Formula	Space group	System	Method	Remark	net spin moment [μB per atom]	experimental value
MnRhPd6	Fmmm	on the lattice of MnRhNi6	PBEsol	-	0.3	-
NiCu	Pm-3m	in the IrCu lattice	PBEsol	-	0.1	-
BaLaNiPO6	Cm	-	GAM	-	0.2	-
Pt5Ni2	I4/mmm	-	HISS	doubtful: the run may have ended in a false, metastable or unconverged electronic or spin state	0.6	-
La2Ni4CoSi3	P-4m2	-	WC	-	0.2	-
PbRhF6	R-3m	-	LDA	doubtful: the smearing may have much effect on the result	0.1	-
ErCu2As2	P-3m1	in the UCu2As2 lattice	r2SCAN	-	0.6	-
Gd3Cd7	Cmmm	-	HSE06	-	2.2	-
SmPt2Zn2	P4/mmm	-	PBEsol	-	1.2	-
Ni3Au4	I4/mmm	↑↓↑↓ spin stacking of (110) planes	PBEsol	-	0.0	-
NiAlCl6	C2/m	+3% equibiaxial strain in (100)	rev-vdW-DF2	-	0.1	-
NiHf	Pm-3m	in the NiTi lattice	LDA	-	0.0	-
FeCoGa	P63/mmc	-	HSE06	-	1.4	-
Fe3Pt2	I4/mmm	in the Fe3Co2 lattice	WC	-	1.3	-
CrFeIr2	Pmmm	-	rSCAN	-	1.5	-
Pd3Co	P63/mmc	-	r2SCAN	-	0.8	Pd3Co (phase not stated): saturation moment per atom = 0.85 μB (extrapolated to 0 K and infinite field, magnetic induction)
Ni4Cu3	I4/mmm	-	PBEsol	-	0.2	-
CrNi2Al3	P4/mmm	-1% equibiaxial strain in (001)	PBEsol	not the ground state	0.0	-
GdNiO2	P4/mmm	at a pressure of 12 GPa	HSEsol	-	2.0	-
InSnCrH6	P-6m2	-	LDA	-	0.1	-
NiGaSi2O6	R3	ordering with R3 symmetry, 46% of pairs unlike	HSE06	-	0.1	-
Pr2O2S	P-3m1	-	WC	-	0.8	-
Ga2CrTeO8	Cmmm	-2.4% equibiaxial strain in (001)	r2SCAN	-	0.2	-
TaCo6Cu	P4/mmm	uniaxial [001] strain of +2%	r2SCAN	-	0.9	-
Ru2Co4Ag	R3m	-	PBEsol	doubtful	0.9	-
VCu3	Pm-3m	-	LDA (VWN)	-	0.7	-
CsScMnCl6	P312	-	PBEsol	-	0.6	-
Sc2FeCo3	R-3m	-1.6% biaxial strain in the (0001) plane	PBEsol+SOC	-	0.4	-
Ag2FeSiS4	Pc	spins parallel	AM05	-	0.5	-
LaMnSbO6	P312	-1% equibiaxial strain in (0001)	mBEEF	-	0.3	-
C4H12Br4FeAs	F-43m	at a pressure of 2 GPa	LDA	-	0.2	-
Ba2CrNbO6	Fm-3m	uniaxial [111] strain of -0.8%	r2SCAN+rVV10	not the ground state	0.3	-